We ran rev-vdW-DF2 on adsorbed IrF5 on Ir(111) and found that its shortest iridium-iridium bond from adsorbate to surface is 2.60 angstrom, its closest F(ads)–Ir(surf) contact is 2.18 angstrom and its longest Ir–F bond in the adsorbed species is 2.02 angstrom.